At the r2SCAN+rVV10 level, rhombohedral Li1 Ru6 Sb3 Sn1 Ti4 (No. 160) (no spin) shows a calculated density of 8.99 g cm⁻³ and a cohesive energy E_c of 5.47 eV per atom.
According to r2SCAN, rhombohedral N26 Sc20 Zr7 (No. 166) has an α_sol (flat surface) of 52 %, a daylight transmittance at a film thickness of 200 nm of 7 %, an optical reflectance for 555 nm light of 9 % and a ΔR between polarizations at 555 nm of 4 points.